DFT results

Formula & System & Functional & Remark & Result \\
\hline
Ga$_2$O$_3$ with an amorphous structure & Ga atom (neighbours O at 1.82, 1.83, 1.87 and 1.88 Å; nearest metal Ga at 2.90 Å; 4.58 Å from the defect) at an O vacancy holding one H (charge 0; as H on metal; the missing O was bonded to 4 Ga; nearest metals Ga at 1.6 Å, Ga at 2.0 Å, Ga at 2.2 Å, Ga at 2.2 Å and Ga at 3.3 Å) & LAK on r²SCAN geometries & not checked against measurements; a learned potential made the glass; it may ionize in a larger cell; the isotropic part lacks core polarization; this form is never the stable one in HSE06 & isotropic hyperfine parameter for ⁶⁹Ga 98.0 MHz; principal ⁶⁹Ga hyperfine coupling constant of smallest magnitude 93.0 MHz; intermediate-magnitude ⁶⁹Ga A-tensor principal component 94.0 MHz; largest-magnitude principal value of the ⁶⁹Ga hyperfine tensor 106 MHz \\
amorphous In-Ga-Zn oxide (In:Ga:Zn = 1:3:6) & Ga atom (neighbours O at 1.85, 1.87, 1.99 and 2.30 Å; nearest metal Ga at 2.61 Å; 4.3 Å from the defect) at an O vacancy holding one H (charge 0; as H on metal; the missing O was bonded to 1 Ga and 3 Zn; nearest metals Zn at 1.5 Å, Ga at 2.1 Å, Zn at 2.6 Å, Zn at 3.1 Å and Ga at 3.2 Å) & r2SCAN & not checked against measurements; a learned potential made the glass; this method's Ga and In couplings were 30 to 70% too small in two measured radicals; the isotropic part lacks core polarization; this form is never the stable one in HSE06 & isotropic hyperfine parameter for ⁶⁹Ga 1211 MHz; principal ⁶⁹Ga hyperfine coupling constant of smallest magnitude 1160 MHz; intermediate-magnitude ⁶⁹Ga A-tensor principal component 1162 MHz; largest-magnitude principal value of the ⁶⁹Ga hyperfine tensor 1310 MHz \\
a-In–Ga–Zn–O with cation ratio In:Ga:Zn = 1:4:1 & Ga atom (neighbours O at 1.86, 1.89, 2.01 and 2.27 Å; nearest metal Zn at 3.00 Å; 1.81 Å from the defect) with the most spin in its sphere at an O vacancy holding one H (charge 0; as H on metal; the missing O was bonded to 2 Ga and 1 Zn; nearest metals Ga at 1.8 Å, Ga at 2.0 Å, Zn at 2.1 Å, Ga at 2.9 Å and Ga at 3.6 Å) & HSE06 on r²SCAN geometries & not checked against measurements; a learned potential made the glass; it may ionize in a larger cell; this method's Ga and In couplings were 30 to 70% too small in two measured radicals; the isotropic part lacks core polarization; this form is never the stable one in HSE06 & isotropic hyperfine parameter for ⁶⁹Ga 3952 MHz; principal ⁶⁹Ga hyperfine coupling constant of smallest magnitude 3886 MHz; intermediate-magnitude ⁶⁹Ga A-tensor principal component 3888 MHz; largest-magnitude principal value of the ⁶⁹Ga hyperfine tensor 4083 MHz \\
amorphous In-Ga mixed oxide with a molar In-to-Ga ratio of 1:1 & Ga atom (neighbours O at 1.86, 1.87 and 1.87 Å; nearest metal Ga at 2.80 Å; 1.91 Å from the defect) with the most spin in its sphere at an O vacancy (charge +1; the missing O was bonded to 1 In and 2 Ga; nearest metals Ga at 1.9 Å, Ga at 2.0 Å, In at 2.5 Å, In at 2.9 Å and Ga at 3.2 Å) & r2SCAN & not checked against measurements; a learned potential made the glass; it may ionize in a larger cell; this method's Ga and In couplings were 30 to 70% too small in two measured radicals; the isotropic part lacks core polarization; this form is never the stable one in HSE06 & isotropic hyperfine parameter for ⁶⁹Ga 1320 MHz; principal ⁶⁹Ga hyperfine coupling constant of smallest magnitude 1260 MHz; intermediate-magnitude ⁶⁹Ga A-tensor principal component 1268 MHz; largest-magnitude principal value of the ⁶⁹Ga hyperfine tensor 1431 MHz \\
InGaZnO$_4$ in a low-density amorphous state at 4.75 g/cm³ & Ga atom (neighbours O at 1.82, 1.84, 1.85 and 1.89 Å; nearest metal Zn at 2.71 Å; 4.13 Å from the defect) at an O vacancy (charge +1; the missing O was bonded to 2 In, 1 Ga and 1 Zn; nearest metals Ga at 1.9 Å, Zn at 2.4 Å, In at 2.7 Å, In at 2.8 Å and Zn at 3.4 Å) & HSE06 on r²SCAN geometries & not checked against measurements; a learned potential made the glass; this method's Ga and In couplings were 30 to 70% too small in two measured radicals; the isotropic part lacks core polarization; this form is never the stable one in HSE06 & isotropic hyperfine parameter for ⁶⁹Ga 42.2 MHz; principal ⁶⁹Ga hyperfine coupling constant of smallest magnitude 39.6 MHz; intermediate-magnitude ⁶⁹Ga A-tensor principal component 40.2 MHz; largest-magnitude principal value of the ⁶⁹Ga hyperfine tensor 46.8 MHz \\
amorphous Ga-Zn mixed oxide with a molar Ga-to-Zn ratio of 5:1 & Ga atom (neighbours O at 1.81, 1.81 and 1.86 Å; nearest metal Ga at 2.72 Å; 1.59 Å from the defect) at an O vacancy (charge +1; the missing O was bonded to 3 Ga; nearest metals Ga at 1.6 Å, Ga at 1.7 Å, Ga at 2.6 Å, Ga at 3.3 Å and Ga at 3.4 Å) & HSE06 on r²SCAN geometries & not checked against measurements; a learned potential made the glass; the structure isn't a minimum in HSE06; this method's Ga and In couplings were 30 to 70% too small in two measured radicals; the isotropic part lacks core polarization; this form is never the stable one in HSE06 & isotropic hyperfine parameter for ⁶⁹Ga 752 MHz; principal ⁶⁹Ga hyperfine coupling constant of smallest magnitude 687 MHz; intermediate-magnitude ⁶⁹Ga A-tensor principal component 690 MHz; largest-magnitude principal value of the ⁶⁹Ga hyperfine tensor 877 MHz \\
amorphous Ga-Zn mixed oxide with a molar Ga-to-Zn ratio of 2:1 & Ga atom (neighbours O at 1.81, 1.82, 1.84 and 1.87 Å; nearest metal Ga at 3.04 Å; 6.08 Å from the defect) at an O vacancy holding one H (charge 0; as H on metal; the missing O was bonded to 3 Ga; nearest metals Ga at 1.5 Å, Ga at 2.0 Å, Ga at 2.7 Å, Zn at 2.8 Å and Zn at 3.4 Å) & HSE06 on r²SCAN geometries & not checked against measurements; a learned potential made the glass; this method's Ga and In couplings were 30 to 70% too small in two measured radicals; the isotropic part lacks core polarization; this form is never the stable one in HSE06 & isotropic hyperfine parameter for ⁶⁹Ga 75.8 MHz; principal ⁶⁹Ga hyperfine coupling constant of smallest magnitude 72.4 MHz; intermediate-magnitude ⁶⁹Ga A-tensor principal component 73.0 MHz; largest-magnitude principal value of the ⁶⁹Ga hyperfine tensor 82.0 MHz \\
amorphous In-Ga mixed oxide with a molar In-to-Ga ratio of 1:5 & Ga atom (neighbours O at 1.85, 1.85, 1.89 and 2.19 Å; H at 1.69 Å; nearest metal Ga at 2.96 Å; 1.69 Å from the defect) at an O vacancy holding one H (charge 0; as H on metal; the missing O was bonded to 3 Ga; nearest metals Ga at 1.9 Å, Ga at 1.9 Å, Ga at 2.0 Å, Ga at 3.1 Å and Ga at 3.6 Å) & r2SCAN & not checked against measurements; a learned potential made the glass; this method's Ga and In couplings were 30 to 70% too small in two measured radicals; the isotropic part lacks core polarization; this form is never the stable one in HSE06 & isotropic hyperfine parameter for ⁶⁹Ga 155 MHz; principal ⁶⁹Ga hyperfine coupling constant of smallest magnitude 147 MHz; intermediate-magnitude ⁶⁹Ga A-tensor principal component 147 MHz; largest-magnitude principal value of the ⁶⁹Ga hyperfine tensor 171 MHz \\
a-In–Ga–Zn–O with cation ratio In:Ga:Zn = 1:2:1 & Ga atom (neighbours O at 1.82, 1.85, 1.86 and 1.86 Å; nearest metal Zn at 2.81 Å; 2.31 Å from the defect) at interstitial H (charge 0; as H on metal; nearest metals Zn at 1.7 Å, Ga at 2.3 Å, Ga at 2.6 Å, Ga at 2.9 Å and Ga at 3.0 Å) & r2SCAN & a learned potential made the glass; this method's Ga and In couplings were 30 to 70% too small in two measured radicals; the isotropic part lacks core polarization; this form is never the stable one in HSE06 & isotropic hyperfine parameter for ⁶⁹Ga -57.1 MHz; principal ⁶⁹Ga hyperfine coupling constant of smallest magnitude -55.7 MHz; intermediate-magnitude ⁶⁹Ga A-tensor principal component -57.4 MHz; largest-magnitude principal value of the ⁶⁹Ga hyperfine tensor -58.1 MHz \\
amorphous Ga-Zn mixed oxide with a molar Ga-to-Zn ratio of 1:2 & Ga atom (neighbours O at 1.83, 1.86, 1.86 and 1.90 Å; nearest metal Ga at 3.00 Å; 2.71 Å from the defect) at interstitial H (charge 0; as H on metal; nearest metals Zn at 1.7 Å, Ga at 1.9 Å, Ga at 2.7 Å, Zn at 2.9 Å and Ga at 2.9 Å) & HSE06 on r²SCAN geometries & a learned potential made the glass; the structure isn't a minimum in HSE06; this method's Ga and In couplings were 30 to 70% too small in two measured radicals; the isotropic part lacks core polarization; this form is never the stable one in HSE06 & isotropic hyperfine parameter for ⁶⁹Ga -24.6 MHz; principal ⁶⁹Ga hyperfine coupling constant of smallest magnitude -23.8 MHz; intermediate-magnitude ⁶⁹Ga A-tensor principal component -24.8 MHz; largest-magnitude principal value of the ⁶⁹Ga hyperfine tensor -25.4 MHz \\
a-In–Ga–Zn–O with cation ratio In:Ga:Zn = 4:2:3 & metal with the most spin at an O vacancy (charge +1) & r2SCAN & not checked against measurements; a learned potential made the glass; this method's Ga and In couplings were 30 to 70% too small in two measured radicals; the isotropic part lacks core polarization; such forms are almost never the stable ones; some sites may ionize in a larger cell & isotropic ⁶⁹Ga hyperfine coupling (mean over 8 sites where that is Ga) 1729 MHz; isotropic ⁶⁹Ga hyperfine coupling (lowest of 8 sites where that is Ga) 577 MHz; isotropic ⁶⁹Ga hyperfine coupling (highest of 8 sites where that is Ga) 2804 MHz; scatter (1σ) of the isotropic ⁶⁹Ga hyperfine coupling (over 8 sites where that is Ga) 744 MHz \\
a-In–Ga–Zn–O with cation ratio In:Ga:Zn = 1:1:2 & Ga atom (neighbours O at 1.81, 1.85, 1.88 and 1.94 Å; nearest metal Zn at 2.82 Å; 2.52 Å from the defect) at interstitial H (charge 0; as H on metal; nearest metals Zn at 1.8 Å, Zn at 1.8 Å, Ga at 2.5 Å, Zn at 2.9 Å and Zn at 3.0 Å) & r2SCAN & a learned potential made the glass; the structure isn't a minimum in HSE06; this method's Ga and In couplings were 30 to 70% too small in two measured radicals; the isotropic part lacks core polarization; this form is never the stable one in HSE06 & isotropic hyperfine parameter for ⁶⁹Ga -41.2 MHz; principal ⁶⁹Ga hyperfine coupling constant of smallest magnitude -39.8 MHz; intermediate-magnitude ⁶⁹Ga A-tensor principal component -40.5 MHz; largest-magnitude principal value of the ⁶⁹Ga hyperfine tensor -43.1 MHz \\
a-In–Ga–Zn–O with cation ratio In:Ga:Zn = 5:1:6 & Ga atom (neighbours O at 1.81, 1.83 and 1.87 Å; nearest metal In at 3.02 Å; 1.81 Å from the defect) with the most spin in its sphere at an O vacancy (charge +1; the missing O was bonded to 2 In, 1 Ga and 1 Zn; nearest metals Ga at 1.8 Å, In at 2.0 Å, Zn at 2.4 Å, In at 2.7 Å and In at 3.6 Å) & LAK on r²SCAN geometries & not checked against measurements; a learned potential made the glass; the isotropic part lacks core polarization; this form is never the stable one in HSE06 & isotropic hyperfine parameter for ⁶⁹Ga 1194 MHz; principal ⁶⁹Ga hyperfine coupling constant of smallest magnitude 1123 MHz; intermediate-magnitude ⁶⁹Ga A-tensor principal component 1126 MHz; largest-magnitude principal value of the ⁶⁹Ga hyperfine tensor 1332 MHz \\
amorphous In-Ga-Zn oxide (In:Ga:Zn = 1:3:2) & Ga atom (neighbours O at 1.81, 1.86 and 1.87 Å; H at 1.69 Å; nearest metal Ga at 2.84 Å; 1.69 Å from the defect) at an O vacancy holding one H (charge 0; as H on metal; the missing O was bonded to 2 Ga and 1 Zn; nearest metals Ga at 1.7 Å, Ga at 1.8 Å, Zn at 2.0 Å, Ga at 3.5 Å and Zn at 3.6 Å) & HSE06 on r²SCAN geometries & not checked against measurements; a learned potential made the glass; this method's Ga and In couplings were 30 to 70% too small in two measured radicals; the isotropic part lacks core polarization; this form is never the stable one in HSE06 & isotropic hyperfine parameter for ⁶⁹Ga -87.0 MHz; principal ⁶⁹Ga hyperfine coupling constant of smallest magnitude -65.0 MHz; intermediate-magnitude ⁶⁹Ga A-tensor principal component -95.0 MHz; largest-magnitude principal value of the ⁶⁹Ga hyperfine tensor -100 MHz \\
amorphous Ga-Zn mixed oxide with a molar Ga-to-Zn ratio of 1:1 & Ga atom (neighbours O at 1.81, 1.85, 1.91 and 1.94 Å; nearest metal Ga at 2.87 Å; 3.19 Å from the defect) at interstitial H (charge 0; as H on metal; nearest metals Zn at 1.8 Å, Zn at 1.9 Å, Ga at 2.5 Å, Ga at 3.2 Å and Zn at 3.5 Å) & HSE06 on r²SCAN geometries & a learned potential made the glass; the structure isn't a minimum in HSE06; this method's Ga and In couplings were 30 to 70% too small in two measured radicals; the isotropic part lacks core polarization; this form is never the stable one in HSE06 & isotropic hyperfine parameter for ⁶⁹Ga -24.6 MHz; principal ⁶⁹Ga hyperfine coupling constant of smallest magnitude -23.5 MHz; intermediate-magnitude ⁶⁹Ga A-tensor principal component -24.9 MHz; largest-magnitude principal value of the ⁶⁹Ga hyperfine tensor -25.4 MHz \\
a-In–Ga–Zn–O with cation ratio In:Ga:Zn = 2:1:2 & Ga atom (neighbours O at 1.83, 1.85 and 1.88 Å; nearest metal Zn at 2.83 Å; 1.68 Å from the defect) with the most spin in its sphere at an O vacancy (charge +1; the missing O was bonded to 1 In, 1 Ga and 1 Zn; nearest metals Ga at 1.7 Å, Zn at 2.0 Å, In at 2.1 Å, In at 3.3 Å and Zn at 3.4 Å) & HSE06 on r²SCAN geometries & not checked against measurements; a learned potential made the glass; the structure isn't a minimum in HSE06; this method's Ga and In couplings were 30 to 70% too small in two measured radicals; the isotropic part lacks core polarization; this form is never the stable one in HSE06 & isotropic hyperfine parameter for ⁶⁹Ga 1156 MHz; principal ⁶⁹Ga hyperfine coupling constant of smallest magnitude 1100 MHz; intermediate-magnitude ⁶⁹Ga A-tensor principal component 1101 MHz; largest-magnitude principal value of the ⁶⁹Ga hyperfine tensor 1268 MHz \\